NSi2H6⁻ + GaCl2 fragmentation channel of gas-phase GaCl2(NSi2H6)⁻ by ωB97M-V//ωB97X-D3(BJ) (remark: not checked against measurements) → 0 K dissociation energy 2.62 eV
gas-phase fragmentation of the Co(O)H2⁻ anion to CoH2⁻ and atomic oxygen by ωB97M-V//ωB97X-D3(BJ) (remark: not checked against measurements; unsure, as CCSD(T) disagrees; the double hybrid and the other functionals disagree; a ground state's spin is unsure) → 0 K dissociation energy 3.87 eV
Mo(C2H4)(CO)3⁺ → Mo(CO)3⁺ + C2H4 (gas phase) by ωB97M-V//ωB97X-D3(BJ) (remark: not checked against measurements; far from the other functionals) → 0 K dissociation energy 1.71 eV
gas-phase dissociation CrMe⁺ → Cr + CH3⁺ by ωB97M-V//ωB97X-D3(BJ) (remark: not checked against measurements) → 0 K dissociation energy 4.55 eV
gas-phase fragmentation of the ReOF2⁻ anion to ReOF⁻ and atomic fluorine by ωB97M-V//ωB97X-D3(BJ) (remark: not checked against measurements; a ground state's spin is unsure) → 0 K dissociation energy 4.89 eV
the gas-phase dissociation BH2(CO)⁻ → BH(CO) + H⁻ by ωB97M-V//ωB97X-D3(BJ) (remark: not checked against measurements) → 0 K dissociation energy 4.18 eV
the gas-phase dissociation As(iPr)Cl2⁺ → AsCl2 + iPr⁺ by ωB97M-V//ωB97X-D3(BJ) (remark: not checked against measurements) → 0 K dissociation energy 0.71 eV
gas-phase dissociation BuPO3H2⁻ → CH2CH2P(O)(OH)2 + C2H5⁻, parent molecule: butylphosphonic acid by ωB97M-V//ωB97X-D3(BJ) (remark: not checked against measurements; more diffuse functions might bind the anion more; the ion is at best metastable) → 0 K dissociation energy 3.59 eV
gas-phase dissociation c-C5HF7⁻ → C5HF6 (SMILES F[C]1C(F)=CC(F)(F)C1(F)F) + F⁻, parent molecule: 1,3,3,4,4,5,5-heptafluorocyclopentene by ωB97M-V//ωB97X-D3(BJ) (remark: not checked against measurements) → 0 K dissociation energy 1.76 eV
gas-phase dissociation GeHMeCl⁻ → GeMeCl⁻ + H by ωB97M-V//ωB97X-D3(BJ) (remark: not checked against measurements) → 0 K dissociation energy 2.95 eV
gas-phase dissociation TiF4(py)⁺ (in loosely held pieces) → TiF3(py) + F⁺, py: pyridine by ωB97M-V//ωB97X-D3(BJ) (remark: not checked against measurements) → 0 K dissociation energy 12.85 eV
gas-phase dissociation Zr(iPr)Cl3⁻ → Zr(iPr)Cl2 + Cl⁻ by ωB97M-V//ωB97X-D3(BJ) (remark: not checked against measurements) → 0 K dissociation energy 2.69 eV
the gas-phase dissociation SiF3(OAc)⁻ → SiF2(OAc) + F⁻ by ωB97M-V//ωB97X-D3(BJ) (remark: not checked against measurements) → 0 K dissociation energy 4.01 eV
removal of one neutral fluorine atom from SiF(NH2)⁺ in vacuum to leave Si(NH2)⁺ by ωB97M-V//ωB97X-D3(BJ) (remark: not checked against measurements) → 0 K dissociation energy 3.65 eV
gas-phase dissociation ZrCl3(OiPr)⁻ → ZrCl2(OiPr)⁻ + Cl by ωB97M-V//ωB97X-D3(BJ) (remark: not checked against measurements) → 0 K dissociation energy 5.08 eV
gas-phase dissociation MoO2EtCl⁺ → Mo(O)EtCl + O⁺ by ωB97M-V//ωB97X-D3(BJ) (remark: not checked against measurements; a ground state's spin is unsure) → 0 K dissociation energy 10.04 eV